Q: What does DFT-PBEsol give for Cu3Se2 (P-421m) (+2.25% shear strain between [001] and [110]) (remark: doubtful)?
A: The shear stress is 0.554 GPa.

Task: estimate the DFT-PBE result for Mg5Hg3 (P63/mcm) (+4.5% shear strain between [1-100] and [11-20]).
Answer: shear stress 1.112 GPa

Q: What does DFT (LDA) give for PtCu3As2 (P-4m2) (+4.5% shear strain between [001] and [110]) (remark: doubtful)?
A: The shear stress is 0.423 GPa.

Task: estimate the DFT-PBE result for RhCuAl2 (Fm-3m) (+3.38% shear strain between [001] and [110]) (remark: doubtful).
Answer: shear stress 3.088 GPa